Computed values

IrB, (100) film, about 8 Å thick, with Co for the outermost Ir
functional: DFT (PBEsol)
⟨dNN⟩: 1.949 Å
height difference Δz between the highest and lowest atoms: 6.690 Å
distance from a substituent to the closest unsubstituted atom of the slab: 1.929 Å

Y₂Zr₂O₇(0 1 0) slab in C2/m, 14.1 Å film
functional: HSE06 hybrid DFT
⟨dNN⟩: 2.013 Å
slab thickness between the outermost nuclei: 12.98 Å
shortest interatomic distance: 1.926 Å

Pt₄PdAu(1 0 1) slab in P4/mmm, 10.8 Å film
functional: r2SCAN meta-GGA
⟨dNN⟩: 2.668 Å
slab thickness between the outermost nuclei: 9.666 Å
shortest interatomic distance: 2.570 Å

Mn4CuAl5 in P4/mmm, (110) surface, 7.8 Å film
functional: DFT (PBEsol)
⟨dNN⟩: 2.532 Å
slab thickness between the outermost nuclei: 6.129 Å
shortest interatomic distance: 2.487 Å

V₇Rh(1 0 0) slab in I4/mmm, 6.3 Å film
functional: r2SCAN meta-GGA
⟨dNN⟩: 2.508 Å
slab thickness between the outermost nuclei: 4.189 Å
shortest interatomic distance: 2.466 Å

LaIrGe₂, film, in (001) orientation,, about 9 Å thick, with Pt for the outermost Ir
functional: DFT (PBEsol)
⟨dNN⟩: 2.646 Å
height difference Δz between the highest and lowest atoms: 6.809 Å
distance from a substituent to the closest unsubstituted atom of the slab: 2.455 Å

Sc₃Ga₂N₅(0 1 0) slab in Immm, 4.4 Å film
functional: HSE06 hybrid DFT
⟨dNN⟩: 2.112 Å
slab thickness between the outermost nuclei: 2.658 Å
shortest interatomic distance: 2.081 Å

Rb₂AgBiCl₆(1 0 0) slab in I4/m, 3.7 Å film
functional: HSE06 hybrid DFT
⟨dNN⟩: 2.656 Å
slab thickness between the outermost nuclei: 2.358 Å
shortest interatomic distance: 2.400 Å